First-principles data

According to optB88-vdW, InSb$_{3}$STe$_{3}$Se$_{2}$ (Cm) (remark: doubtful: it includes the strain energy of another functional's geometry) has an enthalpy of mixing ΔH$_{mix}$ from the Cm end members InSb$_{3}$STe$_{5}$ and InSb$_{3}$SSe$_{5}$ of -12.94 meV/atom.